compound	symmetry	case	theory	remark	result
Ag₂BaGeS₃Se	P2₁	-	optB88-vdW	doubtful: it includes the strain energy of another functional's geometry	enthalpy of formation -0.91 eV/atom
ε-NTi₂	P4₂/mnm	under biaxial strain of -2.4% in the (100) plane	r2SCAN+D3(BJ)	-	energy relative to the unstrained structure 13.75 meV/atom; mean in-plane stress (negative in compression) -7.822 GPa
AuPt₅	P4/mmm	-	EAM (force field)	-	single-crystal elastic constant C44 53.02 GPa; Poisson's ratio ν_H in the Hill approximation 0.406; speed of sound (longitudinal, polycrystalline) 3.775 km s⁻¹; v_t (polycrystal) 1.503 km s⁻¹; elastic Debye temperature θ_D 203.6 K
BaPdS₂	Cmcm	under biaxial strain of -1% in the (001) plane	SevenNet-0 (machine-learned potential)	-	energy relative to the unstrained structure 1.201 meV/atom; mean in-plane stress (negative in compression) -0.763 GPa